LaCo₄Sn₃Sb₉ [R3], temperature: 300 by Boltzmann equation in r2SCAN+rVV10 → average κL at 300 K (BTE, r2SCAN) 4.00 W/(m K), worst-direction phonon thermal conductivity kph at 300 K (Boltzmann transport, r2SCAN) 3.94 W/(m K), highest-to-lowest directional ratio of lattice thermal conductivity κl at 300 K obtained by solving the BTE with r2SCAN force constants 1.05, average frequency-normalised phonon linewidth at 300 K (Boltzmann transport, r2SCAN) 0.73 %, proportion of κL due to wave-like phonon tunnelling at 300 K (Boltzmann equation, r2SCAN) 4.35 %